First-principles data

With DFT-r2SCAN, we obtain for Sc2HfAu in P4/mmm, no. 123 (same cell size and shape as Sc2HfCu) (remark: without LO-TO splitting) a top optical phonon of 232 cm-1. With optB88-vdW, we obtain for MgIn2Sc3Cu6 in Immm, no. 71 a density of states within about 0.4 eV of the Fermi level of 0.488 states/eV per atom. Experimentally, unstrained Nb2O5 (N, C2/m) has a highest zone-centre phonon of 995 cm⁻¹ (298 K). Calculations on R-niobium pentoxide (uniaxial [001] strain of -3%) with DFT-r2SCAN (remark: without LO-TO splitting) yield a top optical phonon of 817 cm-1. Calculations on PtZnIn in F-43m, no. 216 with DFT-PBEsol yield an elastic constant C44 of 18.16 GPa, a Drude plasma energy (mean over directions) of 7.847 eV, a resistivity times mean free path, ρλ (mean over directions) of 8.904 10⁻¹⁶ Ω m², a Poisson's ratio (Hill average) of 0.430, a longitudinal speed of sound in a polycrystal of 3.560 km/s and a transverse speed of sound in a polycrystal of 1.251 km/s.